formula & space group & system & functional & remark & result \\
\hline
free monolayer of h-BN & - & one impact of a neutral 50 eV Ar atom, incident at 30° from the normal, on a line that passes 1.01 Å from N at the top and 0.24 Å from B at the top, slab at 0 K, at the moment of the greatest force on the projectile & PBEsol on r2SCAN geometries & not checked against measurements; one trajectory, not a mean & PE vs. resting slab + distant projectile 15.89 eV \\
clean (111) surface of copper & - & surface Cu atom (bonded to 9 Cu, and to La of the adsorbate; level with the adsorbate-free surface's top heavy atom; one of 4 alike) beside reacted LaCp3 (split into C10H10La (on Cu) and C5H5 (on Cu)), coverage 1.14 × 10¹⁴ cm⁻² & PBEsol ΔSCF on r2SCAN+rVV10 geometries & its lab check passed, but had no case like this; other products may be lower & BE(Cu 2p3/2) relative to the Fermi edge with single-line experimental calibration 932.62 eV; XPS chemical shift of Cu 2p3/2 from the substrate component -0.19 eV \\
alpha-Al2O3 & R-3c & Cl on O's site next to Cl on O's site, charge +1, spin 1/2, about C1 symmetry, nucleus: O with 4 Al at 1.87 to 1.97 Å, 2.61 Å from the atom with the most spin & PBEsol on HSE06 geometries & this charge is never the stable one & a_iso(¹⁷O) -120 MHz; electron–nuclear dipolar coupling constant T for ¹⁷O (A∥ = A_iso + 2T) -10.7 MHz; quadrupolar coupling constant χ of oxygen-17 1.85 MHz; Voronoi spin population of the atom 0.091 electrons \\
clean monoclinic ZrO2(-111) slab & - & F atom (bonded to H, and to Zr of the surface; donating an H bond to O) of intact adsorbed HF, coverage 0.75 × 10¹⁴ cm⁻² & r2SCAN ΔSCF on r2SCAN+rVV10 geometries & not checked against measurements; at best metastable, as a reacted form is lower & chemical shift ΔEb of the fluorine 1s binding energy relative to fluorine bonded to hydrogen in HF vapour -3.31 eV; F 1s CLS in the initial-state approximation, relative to F bonded to H in isolated HF molecules -0.39 eV; final-state contribution to the F 1s core-level shift relative to F bonded to H in gas-phase HF -2.92 eV \\
Al(C2H5)F* → AlF* + C2H5* on Al-terminated Ni2Al3(10-11) & - & - & optB88-vdW//rev-vdW-DF2 & this method puts whole depositions too far uphill & ΔE_rxn (species adsorbed separately) -0.36 eV \\
the aqueous cleavage of the Si-Si bond of SiH3-SiH3 (a cluster model of silicon) by HF2⁻ & - & 1 further explicit water, etchant at 1 mol/L, associative path & r2SCAN-D4/SMD//B3LYP-D4 & this method missed its lab check; with so few waters the separated reactants lie too high, so the etchant seems too reactive & ΔGRC relative to isolated reactants (T = 25 °C) 30.0 kJ/mol; free energy of the adduct intermediate relative to the isolated reactants at 25 °C 59.3 kJ/mol; ΔG(TS2) vs. separated reactants (Si–Si cleavage, 2 H transfers, 25 °C) 87.0 kJ/mol; Gibbs energy ΔG of the post-reactive complex relative to the reactants at infinite separation (25 °C) -70.5 kJ/mol \\
gaseous NsBu2 & - & name: di-sec-butylaminyl radical & binary-encounter-Bethe (BEB) theory on G0W0 levels//ωB97X-D3(BJ) & this method missed its lab check & total electron ionization (EI) cross-section maximum 25.6 Å² \\
α-quartz SiO2 & P3221 & missing oxygen atom paired with a substitutional sulfur impurity at the oxygen site, charge -1, spin 1/2, about C1 symmetry, nucleus: O with 2 Si at 1.58 to 1.68 Å, 3.8 Å from the atom with the most spin & r2SCAN on HSE06 geometries & a lower, rearranged state exists; in a test radical the isotropic part was over 25% off the all-electron value & a_iso(¹⁷O) -106 MHz; electron–nuclear dipolar coupling constant T for ¹⁷O (A∥ = A_iso + 2T) -7.90 MHz \\
third transition state for cleavage of the Si-N bond of SiF3-NHCH3, a cluster model of SiCN, by HF in the presence of H3O⁺ in aqueous solution & - & 3 further explicit waters, etchant at 1 mol/L, its parts already together, associative path; at this point: Si-N breaks and H transfer & ωB97M-V/SMD//B3LYP-D4 & - & Wiberg bond order between the central Si and the leaving N 0.12; central Si atomic charge (IAO) 2.05 e; IAO-derived partial atomic charge on the N being displaced -0.68 e \\
V_Ge near the interface of HfO2-capped SiO2 on Si0.75Ge0.25(001) strained to Si & - & interface 4 (lower Si0.75Ge0.25 (001) vs SiO2), 1.7 Å into Si0.75Ge0.25, site with 4 Si bonds & HSE06 & one site in one model; the defect moves or rebonds away from this site & spin-only total magnetic moment of the supercell, charge state -2 0.00 Bohr magnetons; shortest Si-Si distance across the vacancy in charge state -2 2.42 Å \\
clean Ge(100)-p(2×2) with buckled dimers & - & band of the umbrella of CH3 bonded to Si (3 modes per cell) at the reacting site after the step SiMe3(NMe2) → SiMe3* + NMe2*, cell covering 1.3 square nanometres & rev-vdW-DF2 & the product may have lower forms & harmonic freq. (intensity-weighted avg.) 1221 cm^-1 \\
low-density a-InGaZnO4 (ρ = 5.53 g/cm³) & - & metal atom (of those within 4 Å) whose 1s level changes most at interstitial H (charge +1) & HSE06 ΔSCF on r2SCAN geometries & not checked against measurements; a learned potential made the glass; without the cell's charged background, about 0.2 eV higher per unit of positive charge; some sites include a lasting rearrangement of the glass & Ga 2p BE shift vs. the defect-free film's Ga mean (average of 12 Ga sites) 0.25 eV; Ga 2p BE shift vs. the defect-free film's Ga mean (lowest of 12 Ga sites) -0.11 eV; Ga 2p binding energy minus its mean over Ga atoms in the defect-free film, highest of 12 sites where the atom in question is Ga 0.75 eV; mean Ga 2p core-level binding-energy shift over the 9 sites bonded to 4 O (relative to the Ga mean in the defect-free film) 0.31 eV; mean Ga 2p core-level binding-energy shift over the 3 sites bonded to 5 O (relative to the Ga mean in the defect-free film) 0.09 eV; In 3d BE shift vs. the defect-free film's In mean (average of 12 In sites) 0.27 eV \\
H-terminated Ge(001)-(2×1) & - & reaction GeH3(g) + H* → GeH4(g) (abstraction by a radical) at a surface Sn atom next to Ge, cell cross-section 2.56 nm² parallel to the surface & HSE06-D3(BJ)//r2SCAN+rVV10 with a ωB97M-V cluster correction & r2SCAN+rVV10 missed its lab check on barriers; no saddle was found & overall activation energy, largest rise from any state to a later one, with desorption included 0.20 eV \\
surface reaction CHCHCCHCC_ads → CCHCC_ads + C2H2_ads over Ir(100) & - & - & harmonic transition-state theory on r2SCAN+rVV10//rev-vdW-DF2 & the same calculation in rev-vdW-DF2 missed its lab check on barriers & 200 °C forward rate constant, log10(k/s⁻¹) -0.4; 300 °C forward rate constant, log10(k/s⁻¹) 2.0; 400 °C forward rate constant, log10(k/s⁻¹) 3.6; log10 kb (s⁻¹ per site, unit coverages) at 300 °C 1.6 \\
HfO2 on Si(001) & - & added O atom (bonded to 1 H at 0.99 Å and 1 Si at 1.64 Å with an angle of 115°; 0.8 Å into the amorphous HfO2 from the interface) at a Si dangling bond (backed by three Si) with added OH (charge 0; 0.5 Å into the amorphous HfO2 from the interface) in a stack & r2SCAN ΔSCF on HSE06 geometries & atoms' shifts narrowly missed their lab check; one small model of the interface & O 1s core-level shift with respect to the mean binding energy in the interior of a-HfO2 without the defect 0.78 eV \\
a-GaZnO (Ga:Zn = 2:1) & - & O atom (bonded to 2 Ga and 1 Zn; 3.15 Å from the defect) at an O vacancy holding one H (charge -1; as H on metal; the missing O was bonded to 3 Ga; nearest metals Ga at 1.2 Å, Ga at 1.8 Å, Ga at 2.8 Å, Ga at 2.9 Å and Zn at 3.5 Å) & r2SCAN & not checked against measurements; a learned potential made the glass; metals trap two of the electrons; without the cell's charged background, about 0.2 eV higher per unit of positive charge; with the core hole its sign may differ & initial-state oxygen 1s core-electron binding energy minus its mean value in the film without defects 0.14 eV; initial-state O 1s core-level shift (CLS) from the same atom's binding energy in the pristine structure 0.35 eV \\
O vacancy with 2 added H atoms near the monoclinic HfO2(001)/amorphous SiO2 interface & - & defect depth 5.9 Å from interface 1, host m-HfO2 & HSE06 & one site in one model; its depth differs with its charge & spin-only total magnetic moment of the supercell, charge state -3 1 Bohr magnetons; Hirshfeld spin on the main spin-bearing atom, Hf, q = -3 0.43 Bohr magnetons \\
dication [Sn(C2H8N2)(C2H9N2)(OH)]²⁺ in water & - & distorted seesaw, singlet, ligand bound by 3 amine N, protonated at amine N; ligand, in any protonation state: ethylenediamine & B3LYP-D4/C-PCM with no outer waters & - & r_min(Sn–N_amine) 2.352 Å; longest Sn–N(amine) bond length 2.556 Å; Sn–OH bond length 2.128 Å \\
a-InGaZnO (In:Ga:Zn = 3:2:1) & - & Ga atom (bonded to 4 O; 3.38 Å from the defect) at interstitial H (charge +1; as a hydroxyl; nearest metals Ga at 2.5 Å, In at 2.7 Å, Zn at 2.8 Å, Ga at 3.1 Å and In at 3.1 Å) & r2SCAN & such values missed their lab check; a learned potential made the glass; includes a lasting rearrangement of the glass & nuclear quadrupole coupling constant C_Q of ⁷¹Ga -20.7 MHz; asymmetry parameter η of the electric field gradient tensor 0.82 \\
elementary step *Si2H6 → 2 *SiH3 on Mo(321) in the presence of 3.6 preadsorbed N(CH3)2 species per nm² & - & 1.11 nm² of surface per periodic cell & optB88-vdW//rev-vdW-DF2 & the same calculation in rev-vdW-DF2 missed its lab check on clean surfaces' barriers; an adsorbed state may be short-lived; the layer rearranges into a higher form than its reference, and a lower one may exist; getting through the layer probably has a higher barrier; only an estimate, as no saddle converged & transition-state energy relative to the separately adsorbed products 2.92 eV \\
a shorted capacitor of polar (Pca21) Hf0.5Zr0.5O2 (001) between Mo(110) electrodes & - & 8 cation planes thick, ordered alloy, bcc Mo strained to fit the film, abrupt single-domain model, polarization counted from cubic fluorite, with 1/2 O removed and 1/2 N added for each outermost cation at its top interface, at the top electrode & RPBE on r2SCAN+rVV10 geometries & the same calculation in r2SCAN+rVV10 missed its lab check; includes any change in the interface's bonding & n-type Schottky barrier for P away from the electrode relative to P toward it 0.01 eV \\
normal Si–Si bond in the vicinity of the Si0.5Ge0.5(001)/SiO2 interface (Si0.5Ge0.5 at the in-plane lattice constant of Si) & - & 1.6 Å into the Si0.5Ge0.5 from interface 1, total charge 0, reaction: Si-Si + HCl → Si-Cl + H-Si & HSE06 + transition-state theory with a kT/h prefactor & one path at one site in one model; more than one step, with one saddle converged; not checked against measurements & log10 of the ZPE-corrected forward rate constant in s⁻¹ at 125 °C -4.2; log10 of the ZPE-corrected forward rate constant in s⁻¹ at 400 °C 3.0; log10 k_−1 (k_−1 in s⁻¹, reverse step, ZPE-corrected) at 125 °C 2.6; log10 k_−1 (k_−1 in s⁻¹, reverse step, ZPE-corrected) at 400 °C 7.1 \\
SiH3 adsorbed on Si-terminated MnP-type RhSi(011) (axes b < a < c) precovered with 15.2 Si per nm² & - & 1.58 nm² cell & rev-vdW-DF2 & this method missed its lab check on clean surfaces & formation energy with SiH4(g) and H2(g) as reference states -0.74 eV \\
single F-for-O substitution in an amorphous oxide with cation composition In:Ga:Zn = 4:1:1 & - & - & HISS & a learned potential made the glass; not checked against measurements; a lower hop is often missed; one hop doesn't show how mobile it is & std. dev. over sites of the minimum single-hop F migration energy, charge state +1 0.59 eV \\